Computed values

When a Ga atom (bonded to 4 O and 1 H; to 5 O without the defect; 1.89 Å from the defect) at an O vacancy with one H 3.2 Å away (charge -1; as H on metal; the missing O was bonded to 3 Ga; the metals nearest to the vacant site are Ga at 1.6 Å, In at 1.8 Å, Ga at 2.1 Å, Ga at 3.1 Å and Ga at 3.4 Å) in amorphous In-Ga-O with In:Ga = 1:5 is calculated with r²SCAN (remark: such values missed their lab check; a learned potential made the glass; metals trap two of the electrons, and in HSE06 such forms are almost never as stable as charge +1), the nuclear quadrupole coupling constant C_Q of ⁷¹Ga is -27.1 MHz and the electric-field-gradient (EFG) asymmetry η is 0.77.
When a Ga atom (bonded to 4 O at 1.80 to 1.94 Å) in amorphous In-Ga-Zn oxide (In:Ga:Zn = 1:3:6) (defect-free, quenched sample 6) is calculated with r²SCAN (remark: such values missed their lab check; a learned potential made the glass; the sign means little, as η is near 1), the nuclear quadrupole coupling constant C_Q of ⁷¹Ga is 24.4 MHz and the electric-field-gradient (EFG) asymmetry η is 0.95.
When a Ga atom (bonded to 5 O; 3.69 Å from the defect) at interstitial H (charge -1; as H on metal; nearest metals Zn at 1.7 Å, Zn at 1.7 Å, Zn at 2.6 Å, Ga at 2.7 Å and Zn at 2.7 Å) in amorphous Ga-Zn oxide (Ga:Zn = 1:2) is calculated with HSE06 on r²SCAN geometries (remark: such values missed their lab check; a learned potential made the glass; usually not the lowest form at this charge), the nuclear quadrupole coupling constant C_Q of ⁷¹Ga is -24.3 MHz.
We ran HSE06 on r²SCAN geometries on a Ga atom (bonded to 5 O at 1.87 to 2.10 Å) in amorphous InGaZnO_x (In/Ga/Zn molar ratio 1/4/1) (quenched structure 5, no defects) (remark: such values missed their lab check; a learned potential made the glass) and found that its nuclear quadrupole coupling constant C_Q of ⁷¹Ga is 16.1 MHz.
When a Ga atom (bonded to 4 O at 1.81 to 1.87 Å) (the highest in coupling of 3 such) in amorphous InGaZnO_x (In/Ga/Zn molar ratio 2/3/1) (quenched structure 7, no defects) is calculated with r²SCAN (remark: such values missed their lab check; a learned potential made the glass), the nuclear quadrupole coupling constant C_Q of ⁷¹Ga is 14.9 MHz and the electric-field-gradient (EFG) asymmetry η is 0.87.
We ran HSE06 on r²SCAN geometries on a Ga atom (bonded to 4 O at 1.81 to 1.92 Å) (the higher in coupling of 2 such) in Ga2O3 with an amorphous structure (quenched structure 8, no defects) (remark: such values missed their lab check; a learned potential made the glass) and found that its nuclear quadrupole coupling constant C_Q of ⁷¹Ga is 32.3 MHz.
We ran HSE06 on r²SCAN geometries on a Ga atom (bonded to 6 O at 1.89 to 2.19 Å) (the higher in coupling of 2 such) in amorphous Ga-Zn-O with Ga:Zn = 5:1 (quenched structure 6, no defects) (remark: such values missed their lab check; a learned potential made the glass) and found that its nuclear quadrupole coupling constant C_Q of ⁷¹Ga is 25.8 MHz.
When a Ga atom (bonded to 4 O; 2.64 Å from the defect) at an O vacancy with one H 2.2 Å away (charge -1; as H on metal; the missing O was bonded to 2 Ga and 1 Zn; the metals nearest to the vacant site are Ga at 1.2 Å, Zn at 1.9 Å, Ga at 2.4 Å, Ga at 2.7 Å and Zn at 3.1 Å) in amorphous Ga-Zn-O with Ga:Zn = 2:1 is calculated with LAK on r²SCAN geometries (remark: such values missed their lab check; a learned potential made the glass; metals trap two of the electrons), the nuclear quadrupole coupling constant C_Q of ⁷¹Ga is 12.7 MHz.